Calculated properties

ordered MoS1.5Se0.5 [P2_1/m], -1.2% biaxial strain in the (001) plane by PET-OMat-S+D3(BJ) (machine-learned potential) -> strain energy 3.968 meV per atom, average in-plane stress (tensile positive) -2.998 GPa
Ba2O9Ru3Sr [P4/mmm] by MACE-MPA-0 (machine-learned potential) -> enthalpy of formation -1.87 eV/atom
B1 CGe, -1.5% biaxial strain in the (001) plane by LAK -> calculated E_gap 0.00 eV
CuAu-ordered GaAlAs2 [P-4m2] by DFT-r2SCAN -> volume 22.9 Å^3/atom
AgCo10Ni [P3m1] by EAM (force field) (remark: without LO-TO splitting) -> top zone-centre optical mode 317 cm⁻¹
Mg3S2Se2Zn [I4/mmm] by DFT-PBE -> calculated density 3.929 g/cm³, mean NN distance 2.660 angstrom, a-axis lattice constant 5.327 angstrom, lattice parameter c 10.73 angstrom, avg. NN distance at the Mg site (6 neighbors) 2.674 angstrom
O4ScTa [Cmc2_1] by DFT-PBEsol -> calculated minimum direct band gap 3.366 eV
ordered Si0.5Sn0.5 [P6_3mc], started as P63mc (form 1) by DFT-PBEsol -> volume 26.9 Å^3/atom